Within optB86b-vdW, a 5-layer stack of WSe2 in AbA BcB CaC AcA CbC stacking (sites labeled bottom to top, uppercase for anions and lowercase for cations) (remark: not checked against measurements) is found to have a lattice parameter fixed to that of the isolated monolayer of 3.297 Å, an interlayer adhesion energy per interface of 24.98 meV Å⁻², a potential step (top vacuum minus bottom vacuum) of -152.3 mV and an out-of-plane polarization P_2D (positive upward) of -1.348 pC/m.

Within optB86b-vdW, a stack of α-In2Se3-type In2S3 (fourfold side down), α-In2Se3-type In2S3 (fourfold side up) and α-In2Se3-type In2S3 (fourfold side down) (bottom to top) in AbBcA BcAaB AbBcA stacking (sites labeled bottom to top, uppercase for anions and lowercase for cations) (remark: not checked against measurements) is found to have a lattice parameter fixed to that of the isolated monolayer of 3.882 Å, an interlayer adhesion energy per interface of 19.47 meV Å⁻², a potential step (top vacuum minus bottom vacuum) of -1449.9 mV and an out-of-plane polarization P_2D (positive upward) of -12.838 pC/m.